DFT results

crystal & system & method & remark & ΔE$_c$,nl on adsorption (nonlocal dispersion term) [eV] \\
\hline
adsorbed SiH$_3$(NiPr$_2$) on rutile SnO$_2$(110) after fluorination to 4.7 terminal plus 4.7 bridging F per nm² & coverage 0.78 × 10¹⁴ cm⁻², molecular state & r2SCAN+rVV10 & the gap nearly closes, so it's sensitive to the cell and method; at best metastable, as a reacted form is lower in r2SCAN+rVV10 & -0.48 \\